Crystal; Symmetry; System; Theory; Remark; Result
Pt(CO)2* → Pt(CO)* + CO* on Pt(111); -; -; RPBE//rev-vdW-DF2; this method puts whole depositions too far uphill; reaction energy (each species adsorbed separately) -0.13 eV
MnP-type RhSi(011), Si-terminated, with one top-plane Si replaced by Rh; -; cell edges b₀ < a₀ < c₀; r2SCAN+rVV10 on rescaled rev-vdW-DF2 geometries; the same calculation in rev-vdW-DF2 missed its lab check on pure metals; "substitution energy (Rh taken from solid Rh, Si returned to solid Si) 2.58 eV; segregation energy (from the like site 4.2 Å deep, negative if this site is favored) -0.96 eV"
monoclinic Ga2O3; -; Li–Si complex (LiGa–SiGa), charge 0, at a 4-fold site of Ga, C1 symmetry, local vibrational mode: the highest of 3, mainly a stretch of O-Si; r2SCAN meta-GGA; -; "share of the mode's kinetic energy (on an O 1.60 Å from the defect's Si) 0.59; share of the mode's kinetic energy (on the defect's Si) 0.38"
polar orthorhombic (Pca21) Hf0.75Zr0.25O2 with Sc on 12.5% of the cation sites and compensating vacancies on 3.12% of the O sites; -; stress-free, one quasi-random Hf21Zr7Sc4O62 cell, single domain, axis 1 the long one and 3 along the polarization as counted from fluorite; DFT-LDA; "not checked against measurements; the polar phase is strongly distorted; functionals disagree widely"; "piezoelectric constant d33 -0.1 pm/V; piezoelectric constant d33,f of a clamped film (along c) -0.36 pm/V"
GaN; -; Mn–S complex (MnGa–SN), charge +1, Cs symmetry, local vibrational mode: the highest of 3, in a phonon gap; r2SCAN meta-GGA; its lab check passed, but had no case like this; "harmonic wavenumber 406 cm-1; harmonic wavenumber (³⁴S in place of ³²S at the defect's S) 397 cm-1"
one N atom on free-standing graphene with a six-atom hole (one ring) whose 6 rim atoms are replaced by O; -; at the transition state for passing through; r2SCAN+rVV10; "bonds of the sheet break open; the spin state depends on the k-mesh"; net spin moment 0.00 μB
Si0.5Ge0.5(100)(2×1) with two Cl per dimer (one on each atom); -; "etch step (*Ge)(*Si)SiCl2 + HCl(g) → (*Ge)SiCl3 + *SiH (HCl breaking the Si-Si back bond; once the site has reacted with 1 HCl), supercell cross-section 1.22 nm²"; transition-state theory on RPBE//r2SCAN+rVV10; "r2SCAN+rVV10 missed its lab check on barriers; includes the strain of a crowded layer; one random arrangement of the alloy; other bonds change too"; "log10 of the rate of crossing the barrier in s⁻¹ (from the gas at 1 Torr, per free site, 25 °C) -33.5; log10 of the rate of crossing the barrier in s⁻¹ (from the gas at 1 Torr, per free site, 250 °C) -18.0; log10 of the rate of crossing the barrier in s⁻¹ (from the gas at 1 Torr, per free site, 600 °C) -9.7"
cubic ordered Mg0.125Zn0.875Se; No. 216; B interstitial defect (B_i), ordered alloy, chemical potentials referenced to the elemental phases; r2SCAN with HSE06 band edges; "a lower state may be missing; not checked against measurements"; "formation energy with Fermi level in mid gap 3.99 eV; most stable charge with Fermi level in mid gap 1 e"
initially clean anatase TiO2(001) after adsorption of 7.0 HBr/nm²; -; removal of one surface atom as H2O(g), 1.28 nm^2 surface supercell; r2SCAN+rVV10; "not checked against measurements; a rebuilt layer, which a real surface needn't reach; an upper bound; the starting surface has a lower form"; removal energy (at the easiest site found, with any ligands taken from the surface) 1.18 eV
amorphous mixed oxide of indium, gallium and zinc in the atomic proportions 2:1:3; -; "In atom (with a share of the trapped electrons; neighbours O at 2.20, 2.23, 2.26 and 2.45 Å; nearest metal Zn at 2.65 Å; 3.23 Å from the defect) at interstitial H (charge -1; as a hydroxyl; nearest metals Zn at 2.5 Å, Zn at 2.6 Å, In at 2.8 Å, Ga at 3.0 Å and In at 3.2 Å)"; r2SCAN meta-GGA; "such values missed their lab check, which had only other elements; a learned potential made the glass; it may ionize in a larger cell; metals trap two of the electrons, and in HSE06 such forms are almost never as stable as charge +1; includes a lasting rearrangement of the glass"; "quadrupole coupling C_Q of ¹¹⁵In -297 MHz; field-gradient asymmetry η 0.43"
AlH(CH3)2Cl* → Al(CH3)2Cl* + H* on the Al-terminated Al3Ta(110) surface; -; -; RPBE//rev-vdW-DF2; -; activation barrier from the adsorbed reactant 0.72 eV
AlN(10-10) with OH and H coadsorbed one per site on all first-layer Al and N atoms respectively; -; band of the O-H stretch of weakly hydrogen-bonded OH bonded to Al (one mode per cell) at the reacting site after the step O-H* + MoO2Cl2 → O-MoO2Cl* + HCl, supercell cross-section 0.9 nm²; DFT (PBEsol); "not checked against measurements; the product may have lower forms; rough, from few k-points"; infrared intensity (per cell, summed over both in-plane directions) 84 km/mol
decomposition of SiHCl3* to SiHCl2* + Cl* over silicon-terminated tetragonal WSi2(112) with preadsorbed bromine (6.4 atoms/nm²); -; cell cross-section 1.24 nm^2; harmonic transition-state theory on RPBE//rev-vdW-DF2; "the surface itself rearranges; the layer rearranges into a higher form than its reference, and a lower one may exist; the layer has a lower arrangement that the search missed; the barrier may be too high, as the path starts above the reactants' lowest state"; log10 of the backward rate constant in s⁻¹ (300 °C, per site at unit coverages) -1.6
bare W(110); -; "C atom (bonded to H and 2 C, and to W of the surface; C-C 1.44 to 1.47 Å, C-surface W 2.19 Å; one of 2 alike) of intact adsorbed benzaldehyde, coverage 0.88 per nm²"; PBEsol ΔSCF on r2SCAN+rVV10 geometries; not checked against measurements; core-level C 1s binding-energy shift (relative to C bonded to H and 2 C in gaseous benzaldehyde, C-C 1.39 Å, after adding the adsorbate-free surface's work function) -1.88 eV
tetragonal Ti2N; No. 136; anti-rutile-type structure, in tension along [001], other stresses relaxed; r2SCAN meta-GGA; this method missed its lab check; "ideal tensile strength (first peak of the true stress) 41.9 GPa; ratio of the ideal strength to the Young's modulus 0.100"
4H-SiC; No. 186; P–vacancy complex (PSi–VSi), h and k Si sites, moment 2 μB for q = +1 and 3 μB for q = 0, metastable structure for q = +1; r2SCAN meta-GGA; "the same atoms are lower as another defect; may be a broken-symmetry spin state; the spin is unsure; such barriers missed their lab check, and real ones can be far lower"; "classical capture barrier from the configuration-coordinate curves (hole capture at charge 0) 0.03 eV; Marcus capture barrier (hole capture at charge 0) 0.03 eV"
amorphous In-Zn-O with In:Zn = 5:1; -; "O atom (neighbours Zn at 1.97 Å (which has 4 O), In at 2.10 Å (5 O), Zn at 2.10 Å (4 O), In at 2.33 Å (6 O); 1.61 Å from the defect) at an O vacancy (charge +2; the missing O was bonded to 1 In and 2 Zn; nearest metals Zn at 2.0 Å, Zn at 2.1 Å, In at 2.3 Å, Zn at 3.2 Å and In at 3.6 Å)"; r2SCAN with half a core hole; "such values missed their lab check; a learned potential made the glass"; "shift of the onset of the O K-edge absorption (relative to the same atom without the defect) 0.18 eV; shift of the centroid of the O K-edge absorption (relative to the same atom without the defect) 0.82 eV"
a shorted capacitor of tetragonal (P4mm) BaTiO3 (001) between Al(001) electrodes; -; 17 cation planes thick, ending in BaO, fcc Al strained to fit the film, started as one domain, polarity named as it started, at the interface that the polarization points toward; r2SCAN+rVV10; "not checked against measurements; the film split into two opposed domains, so its polarization and field are only means; an electrode reconstructed"; "distance from the film's outermost cations to the electrode's first plane 2.82 Å; buckling of the electrode's first plane 1.01 Å; Bader charge of the nearer half of the electrode 3.35 e/nm²; mean Bader charge of the film's outermost O -1.58 e; greatest height of the film's O beyond its outermost cations 0.53 Å"
bare wurtzite ZnO(10-10); -; ligand transfer O* + CH3COCl → O-CO(CH3)* + Cl*, which hands Cl to a top Zn atom (originally bonded to 3 O), 1.34 nm² cell; HSE06-D3(BJ)//r2SCAN+rVV10; not checked against measurements; "adsorption energy before reaction (negative if bound) -0.91 eV; reaction energy (from the separated reactants to the product) -3.03 eV; reaction energy (from the separated reactants to the product, at the best site found) -3.11 eV"
Si2H6(ads) → SiH3SiH2(ads) + H(ads) over Cl-precovered (7.2 per nm²) Ru/Si-terminated RuSi(110) of the CsCl type; -; cell cross-section 0.97 nm^2; rev-vdW-DF2; "the surface itself rearranges; the layer rearranges into a higher form than its reference, and a lower one may exist"; "Si-H distance in the transition state (breaking bond) 2.63 Å; magnitude of the transition state's imaginary frequency (rigid slab) 467 cm-1; net Bader charge on the adsorbate in the transition state 0.40 e; zero-point correction to the forward barrier 0.03 eV"
InMe3 adsorbed on Cu(100), with half a layer of Cl in fourfold hollows (c(2×2)); -; not dissociated, surface concentration 0.99E14 cm-2; r2SCAN+rVV10; -; "net Bader charge on the adsorbate 0.01 e; work function change on adsorption 0.11 eV"
the reaction PH3* → PH2* + H* on Al-terminated NiAl(100); -; -; harmonic transition-state theory on rev-vdW-DF2; this method missed its lab check on barriers; "log10 of the forward rate constant in s⁻¹ (200 °C) 9.5; log10 of the forward rate constant in s⁻¹ (300 °C) 10.0; log10 of the forward rate constant in s⁻¹ (400 °C) 10.4; log10 of the backward rate constant in s⁻¹ (300 °C, per site at unit coverages) -0.3; log10 of the reaction probability per collision from the gas (300 °C) 0.0"
step CH3CH(CH3)OH* → CH3CH(CH3)O* + H* on DMBD-precovered Ru(0001) (1.3 DMBD/nm²); -; 1.59 nm² cell, dmbd: 2,3-dimethylbutadiene; harmonic transition-state theory on r2SCAN+rVV10//rev-vdW-DF2; "the same calculation in rev-vdW-DF2 missed its lab check on clean surfaces' barriers; may be too fast, as any rise to the separated fragments isn't counted"; "log10 of the forward rate constant in s⁻¹ (200 °C) 9.1; log10 of the forward rate constant in s⁻¹ (300 °C) 9.8; log10 of the forward rate constant in s⁻¹ (400 °C) 10.3"
N on O's site near the interface of SiO2 on the polar faces of Al0.25Ga0.75N; -; 2.1 Å into the amorphous SiO2 from interface 2, the N face, (000-1), of Al0.25Ga0.75N against SiO2, at a site bonded to 1 Ga + 1 Si, Fermi level at the VBM of Al0.25Ga0.75N, against N2 molecules and O2 molecules; r2SCAN meta-GGA; "one site in one model; not checked against measurements"; "formation energy (charge +2) 3.82 eV; formation energy (charge +1) 4.10 eV; formation energy (charge 0) 4.96 eV; formation energy (charge -1) 6.71 eV"